Computed values

## LiAlGeSiN4 in I-4, Mg on Li's site
the study of a defect in HSE06 (with r²SCAN's lattice and size correction) results
HSE06 defect acceptor level above the VBM: 4.83 eV

## La2O7Pt2 in Fd-3m
hybrid DFT (HSE06) results
computed lowest direct bandgap: 2.92 eV

## Cl8Na7Tl in P4/mmm
r²SCAN+rVV10 results
computed bandgap energy: 3.67 eV

## AlBCuO4 in Pnma, (121) slab
r²SCAN+U results
surface formation energy: 1.18 J m-2